Simulation summary

compound & symmetry & method & remark & top optical phonon [cm⁻¹] \\
\hline
Mg$_2$HgI$_4$ & R$\bar{3}$m & LDA & without LO-TO splitting & 309 \\